First-principles data

DFT-LDA run on MoCr2Ge6 in C222, (001) surface, 13.4 Å film (remark: doubtful) finished: calculated band-gap energy = 0.00 eV
GGA-PBE run on B2 AuMg in Pm3̄m, (110) surface, film 9.3 angstroms in thickness finished: D(E) averaged from about 0.2 eV below to about 0.2 eV above E_F = 0.345 states/eV per atom
r²SCAN run on Zr₂HfN₃ in I4/mmm finished: D(E) averaged from about 0.4 eV below to about 0.4 eV above E_F = 0.307 states/eV per atom
r²SCAN run on Ag₂SiTeO₆ in R3 finished: calculated E_LUMO − E_HOMO = 0.995 eV